Ti4PbC3 (P63/mmc) by DFT-r2SCAN -> ΔHf -0.89 eV atom⁻¹
TiMnO3-II, external pressure of 7.5 GPa by DFT-PBEsol -> net magnetization 0.00 μ_B/atom
Pt5Ni3 (I-4m2) by DFT-PBEsol -> net magnetization 0.36 μ_B/atom
MoCr3Al2C2 (P3m1), (10-10) biaxial strain, ε = -0.5% by DFT-r2SCAN -> near-Fermi-level density of states (DOS, window half-width ≈ 0.2 eV) 0.660 states/eV per atom, strain energy 0.798 meV/atom, average of the two in-plane principal stresses (tension taken as positive) -2.262 GPa
Sc2AlInS6 (Cm) by r2SCAN+D3(BJ) -> conduction-band effective mass 0.56 m₀
GdNiPb2 (P4/nmm), constrained to the GdNiSb2 lattice by EV93 -> near-Fermi-level density of states (DOS, window half-width ≈ 0.2 eV) 0.655 states/eV per atom, degree of spin polarisation around EF -16.51 %, largest local spin magnetic moment μ_spin 6.792 μB
Sb2STe2 (R-3m) by HSE12s -> theoretical bandgap energy 0.40 eV
CrRh3 (Pm-3m) by DFT-PBEsol -> volume 13.1 Å³/atom
hexagonal diamond Si (P63/mmc) by DFT-r2SCAN -> mh* (harmonic average over directions) 0.263 m₀; vs experimental value: Si (phase not stated): hole mass = 0.16 m_e (smallest effective mass)
ScIrAl (P-62m) by DFT-r2SCAN -> lowest Γ-point phonon frequency excluding acoustic modes (imaginary reported as negative) 80.90 cm-1
Ni3AlGa2 (P4/mmm), at 2.5 GPa by DFT (LDA) -> near-Fermi-level density of states (DOS, window half-width ≈ 0.2 eV) 0.428 states/eV per atom
Pt4S5Te3 (Pm), +4.5% shear strain between [100] and [010] by rev-vdW-DF2 -> near-Fermi-level density of states (DOS, window half-width ≈ 0.4 eV) 0.314 states/eV per atom, strain energy 7.562 meV/atom, τ 2.596 GPa
Hf2MoIn (P4/mmm) by DFT-PBEsol -> volume 19.4 Å³/atom
W2MoGe6 (C222) by vdW-DF2 -> ΔHf 0.42 eV atom⁻¹
CaSn2O5 (C2/c) by vdW-DF-cx -> mh* (harmonic average over directions) 2.197 m₀
PdGeSe4 (P2/m), (100) biaxial strain, ε = +3% by HSE06+D3(BJ) -> theoretical bandgap energy 0.00 eV